compound & space group & theory & result \\
\hline
tetragonal CaIr$_2$Ga$_2$ intermetallic & P4/nmm, No. 129 & DFT-r2SCAN & electrons per atom (filled shells, Ir 5d) 8.3; band centre from the Fermi level (filled shells, Ir 5d) -2.40 eV; electrons per atom (filled shells, Ga 4s) 1.2; band centre from the Fermi level (filled shells, Ga 4s) -7.00 eV; electrons per atom (filled shells, Ga 4p) 2.2; band centre from the Fermi level (filled shells, Ga 4p) -3.44 eV \\
orthorhombic Sc$_4$C$_2$P & Cmcm, No. 63 & DFT-r2SCAN & electrons per atom (filled shells, Sc 3d) 1.7; electrons per atom (filled shells, C 2p) 3.5; band centre from the Fermi level (filled shells, C 2p) -2.05 eV; electrons per atom (filled shells, P 3p) 4.1; band centre from the Fermi level (filled shells, P 3p) -3.28 eV \\
orthorhombic Fe$_6$GaB$_2$ (iron gallium boride) & Immm, No. 71 & DFT-r2SCAN & electrons per atom (filled shells, B 2p) 2.8; band centre from the Fermi level (filled shells, B 2p) -4.98 eV \\
hexagonal La$_6$RuBi$_2$ intermetallic & P$\bar{6}$2m, No. 189 & r2SCAN+rVV10 & electrons per atom (filled shells, La 5d) 2.2; band centre from the Fermi level (filled shells, La 5d) -1.62 eV; electrons per atom (filled shells, La 4f) 0.2; band centre from the Fermi level (filled shells, La 4f) -1.33 eV; electrons per atom (filled shells, Ru 4d) 7.4; band centre from the Fermi level (filled shells, Ru 4d) -1.96 eV \\
RhGa4Al & I4/mcm & DFT-r2SCAN & electrons per atom (filled shells, Al 3p) 1.9; band centre from the Fermi level (filled shells, Al 3p) -4.48 eV \\
monoclinic Rb$_2$K$_3$AgBr$_6$ (rubidium potassium silver bromide) & C2/m, No. 12 & r2SCAN+rVV10 & electrons per atom (filled shells, Br 4p) 5.7; band centre from the valence band top (filled shells, Br 4p) -1.46 eV \\
orthorhombic Ag$_2$ZnGa$_2$ intermetallic & Cmc2$_1$, No. 36 & DFT-r2SCAN & electrons per atom (filled shells, Ga 4p) 2.6; band centre from the Fermi level (filled shells, Ga 4p) -3.74 eV \\
tetragonal LaNiRhGe$_2$ (lanthanum nickel rhodium germanide) & I$\bar{4}$m2, No. 119 & DFT-r2SCAN & electrons per atom (filled shells, La 5d) 2.2; band centre from the Fermi level (filled shells, La 5d) -2.70 eV; electrons per atom (filled shells, La 4f) 0.2; band centre from the Fermi level (filled shells, La 4f) -2.04 eV; electrons per atom (filled shells, Ni 3d) 8.8; band centre from the Fermi level (filled shells, Ni 3d) -2.27 eV \\